First-principles data

* monoclinic ZrO2 (P21/c), La on Zr's site next to interstitial H, charge -1, spin 1/2, about C1 symmetry, nucleus: Zr with 7 O at 2.06 to 2.28 Å, 3.58 Å from the atom with the most spin: DD-PBE0 on HSE06 geometries (remark: not checked against measurements; this charge is never the stable one) quadrupolar coupling constant of ⁹¹Zr -18.1 MHz